SnZn7Cu16Si8S32 (Cm) was studied in r²SCANh, where its theoretical band gap equals 2.41 eV.

Within r2SCAN, Co5LaP3 (Cmcm) is found to have a theoretical density of 7.42 g cm⁻³, an energy relative to the most stable decomposition products of -5 meV atom⁻¹, an E_coh of 4.91 eV atom⁻¹ and an electronic DOS g(E_F) of 0.43 per eV per atom. Experimentally, it has a density of 7.22 g/cm³ (X-ray density, X-ray diffraction).

An isolated Cu solute atom in Ir7Ru (Fm-3m) was studied in r2SCAN, where its ΔH_sol(Cu) equals 0.13 eV, its enthalpy of solution of Cu at saturation equals 0.13 eV, its Cu-induced volume change per dopant atom equals -1.1 Å³ and its enthalpy of solution at saturation relative to that from the pure element equals 0.00 eV.

SnAu3P7 (P2_1/m) was studied in r²SCAN+rVV10, where its theoretical band gap equals 0.10 eV.

Within revTPSS, Cr4CaC4 (I4/m) is found to have a theoretical band gap of 0.00 eV.

Al2Ca3P4 (C2/c) was studied in HSE06, where its theoretical smallest valence-to-conduction band separation at the same k-point equals 1.89 eV.

Within r²SCAN+rVV10, La2AlSb4 (P-4m2) is found to have a fully quasi-harmonic mean linear thermal expansivity at T = 300 K computed with r2SCAN of 11.2 ×10⁻⁶ K⁻¹ and a proportion of the positive part of the thermal expansion coefficient α at 300 K cancelled by phonons with Grüneisen parameter γ < 0, from the r2SCAN functional of 2 %.

Within r2SCAN, the (0001) facet of hcp Tm is found to have a surface energy of 1.22 J/m².

Ni4LiO5 (I4/m) was studied in r²SCAN, for its lowest face, where its E_surf equals 1.04 J/m² and its work function Φ equals 4.59 eV.

vacancy-ordered double perovskite Rb2SnBr6 (Fm-3m) was studied in r2SCAN, where its shear modulus equals 7 GPa and its elastic modulus (E) equals 18 GPa.

HgCaO2 (R-3m) was studied in HSE06+D3, where its theoretical band gap equals 3.82 eV.

The (111) facet of W7Zr24CuN48 (Cm) was studied in r2SCAN, where its surface energy equals 1.23 J/m².